First-principles data

A (11-20)-oriented surface of hexagonal KScO2 (potassium scandium oxide) (P6_3/mmc, #194) (slab thickness = 6.4 Å) was studied in HSE06, where its E_vac − E_CBM equals 0.73 eV.

A (110)-oriented surface of cubic La2RuPd intermetallic (Fm-3m, #225) (slab thickness = 12.6 Å) was studied in r²SCAN, where its specific surface energy equals 0.87 J m⁻².

Within r²SCAN, trigonal Zn2ScAs2 (zinc scandium arsenide) (P-3m1, #164) is found to have an atomic volume of 18.9 A^3/atom.

Within r²SCAN, rhombohedral Hf2InN (hafnium indium nitride) (R3m, #160) is found to have a formation energy from the elements of -1.12 eV/atom.

orthorhombic Pb4SnS3Se2(100) (Imm2, #44) (slab thickness = 8.4 Å) was studied in PBEsol, where its calculated band gap equals 0.90 eV.

tetragonal YB2C2(101) (I4/mcm, #140) (slab thickness = 6.4 Å) was studied in WC, where its work function equals 3.05 eV.

A (100)-oriented surface of tetragonal Rb2NaMnF6 (rubidium sodium manganese fluoride) (I4/mmm, #139) (slab thickness = 8.8 Å) was studied in r²SCAN, where its E_vac − E_CBM equals 4.37 eV.

A (010)-oriented surface of orthorhombic TiPtSi2 (titanium platinum silicide) (Pmn2_1, #31) (slab thickness = 16.7 Å) was studied in PET-OMat-S (machine-learned potential), where its specific surface energy equals 1.55 J m⁻².

tetragonal MgSc2Ge2 (magnesium scandium germanide) (P4/mbm, #127) was studied in PET-OMat-S (machine-learned potential) (remark: without LO-TO splitting), where its highest phonon wavenumber at q = 0 (without LO–TO splitting) equals 287 cm^-1.

Within HSE06, rhombohedral BiSbIn2O6 (R3, #146) is found to have a formation energy from the elements of -1.39 eV/atom.

cubic MgScZrIr intermetallic (F-43m, #216) was studied in HSE06, where its calculated energy gap between occupied and unoccupied states equals 0.176 eV and its calculated largest eigenvalue gap in the neighborhood of the Fermi level equals 0.216 eV.

A (110)-oriented surface of tetragonal ScAg2Zn intermetallic (P4mm, #99) (slab thickness = 7.0 Å) was studied in LDA, where its DOS within ~0.2 eV of E_F equals 0.723 states/eV per atom.

Within MACE-MPA-0 (machine-learned potential), a neutral vacancy on the nitrogen sublattice (site 2 of 5) in orthorhombic Sc7InN8 (scandium indium nitride) (Pmmm, #47) (32-atom cell, chemical potentials of the pure elements) is found to have a defect formation enthalpy ΔH_f of 3.54 eV.

trigonal TaNb2VN4 (tantalum niobium vanadium nitride) (P3m1, #156) was studied in r²SCAN, where its formation energy from the elements equals -1.29 eV/atom.

A sheet of MoTlOI4 (C2) (1 layer) was studied in HISS (remark: not the ground state), where its ionisation energy equals 6.59 eV.

Within r²SCANh, a neutral Sn vacancy (4-fold site) in Sn2Ge3SiN8 (R3m) (28-atom cell) (remark: doubtful: the moment doesn't fit the electron count, so bands are partly filled on this k-mesh) is found to have a calculated largest eigenvalue gap in the neighborhood of the Fermi level of 0.751 eV, a calculated energy gap between occupied and unoccupied states of 0.000 eV, a total spin moment per cell of 1.5 μ_B and a largest on-site spin moment of 0.607 μ_B.